Computed values

With PET-OMat-S (machine-learned potential), we obtain for Sb2 Se5 Sn2 (space group Cm, No. 8) (+2.4% biaxial strain in the (001) plane, other dimensions held) an energy relative to the unstrained cell of 8.061 meV/atom and a mean in-plane stress, positive in tension of 1.675 GPa.
With SevenNet-l3i5 (machine-learned potential), we obtain for CuO (cupric oxide) (space group P42/mmc, No. 131) (+2.4% biaxial strain in the (001) plane) an energy relative to the unstrained cell of 7.020 meV/atom and a mean in-plane stress, positive in tension of 4.160 GPa.
Calculations on Br1 Cl1 In1 Tl1 (space group P4mm, No. 99) (-1% uniaxial strain along [001]) with PET-OMat-S (machine-learned potential) yield an energy relative to the unstrained cell of 0.176 meV/atom and a uniaxial stress, positive in tension of -0.173 GPa.
With r²SCAN, we obtain for W2MoSi6 (space group C222) (+1% biaxial strain in the (001) plane) an energy relative to the unstrained cell of 3.597 meV/atom and a mean in-plane stress, positive in tension of 4.231 GPa.
Calculations on Cd1 In2 O6 Zn2 (space group R3m, No. 160) (+1.6% biaxial strain in the (11-20) plane) with GGA-PBEsol yield an energy relative to the unstrained cell of 3.446 meV/atom and a mean in-plane stress, positive in tension of 2.744 GPa.
Calculations on OsSnO (space group Pmn21) (+2.4% biaxial strain in the (001) plane) with MACE-MPA-0+D3(BJ) (machine-learned potential) yield an energy relative to the unstrained cell of 8.635 meV/atom and a mean in-plane stress, positive in tension of 3.743 GPa.
Calculations on TiO2(B) (space group C2/m) (-1.6% biaxial strain in the (001) plane) with GFN1-xTB (tight binding) yield an energy relative to the unstrained cell of 5.308 meV/atom and a mean in-plane stress, positive in tension of -5.160 GPa.
With MACE-MPA-0 (machine-learned potential), we obtain for Nb5 O12 (space group C2, No. 5) (-0.8% biaxial strain in the (100) plane) (remark: doubtful: it relaxed to a cell whose proportions differ from the given one's by over 8%) an energy relative to the unstrained cell of 0.478 meV/atom and a mean in-plane stress, positive in tension of -0.576 GPa.
With SevenNet-0 (machine-learned potential), we obtain for YScGa2O6 (space group P21/c) (-3% biaxial strain in the (001) plane, other dimensions held) an energy relative to the unstrained cell of 26.82 meV/atom and a mean in-plane stress, positive in tension of -12.47 GPa.
With r²SCAN, we obtain for Al7 Cu2 Ru5 (space group P4/mmm, No. 123) (+1.6% biaxial strain in the (001) plane) (remark: doubtful) an energy relative to the unstrained cell of 7.410 meV/atom.
Calculations on Al1 Ga1 N4 Sc2 (space group P3m1, No. 156) (+1.6% biaxial strain in the (0001) plane, other dimensions held) with GGA-PBEsol yield an energy relative to the unstrained cell of 7.088 meV/atom and a mean in-plane stress, positive in tension of 5.696 GPa.
With r2SCAN+D3(BJ), we obtain for Nb3 Se7 Te1 W1 (space group P3m1, No. 156) (-0.75% biaxial strain in the (0001) plane) an energy relative to the unstrained cell of 1.798 meV/atom and a mean in-plane stress, positive in tension of -1.510 GPa.
With MACE-MPA-0 (machine-learned potential), we obtain for SnGeSi2O8 (space group C2) (+2.4% biaxial strain in the (001) plane) an energy relative to the unstrained cell of 2.908 meV/atom and a mean in-plane stress, positive in tension of 1.157 GPa.
With GGA-PBEsol, we obtain for Al1 As1 In1 P1 (space group Pmm2, No. 25) (-1.5% biaxial strain in the (001) plane) an energy relative to the unstrained cell of 3.418 meV/atom and a mean in-plane stress, positive in tension of -1.533 GPa.
Calculations on LiH (lithium hydride) (space group Fm-3m, No. 225) (-3.6% biaxial strain in the (111) plane) with GGA-PBEsol yield an energy relative to the unstrained cell of 7.221 meV/atom and a mean in-plane stress, positive in tension of -4.377 GPa.
Calculations on ordered CoP0.5As0.5 (space group Pmc21, No. 26) (-3.6% biaxial strain in the (001) plane) with PET-MAD-S 1.6 (machine-learned potential) yield an energy relative to the unstrained cell of 27.51 meV/atom and a mean in-plane stress, positive in tension of -10.64 GPa.